Simulation summary

DFT-PBEsol gives Sr2H2O2ClBr (P3m1, #156) a hole effective mass (harmonic mean over directions) of 1.322 m_e, an arithmetic mean of the Voigt and Reuss shear moduli of 15.44 GPa, a Hill-averaged Young's modulus of 40.89 GPa, an elastic stiffness constant C11 of 67.84 GPa, an elastic stiffness constant C12 of 31.75 GPa and an elastic stiffness constant C13 of 21.99 GPa.
DFT-PBEsol gives Sc2AlGaN4 (Pm) (2 + 2 superlattice) (remark: doubtful) a hole effective mass (harmonic mean over directions) of 1.159 m_e.
OFR2 gives VSc2PO8 (P2/c, #13) (2 + 2 superlattice) a hole effective mass (harmonic mean over directions) of 3.249 m_e.
MGGAC predicts that Si2Ge2N4SO (Cm, #8) (1 + 1 superlattice) has a hole effective mass (harmonic mean over directions) of 2.223 m_e.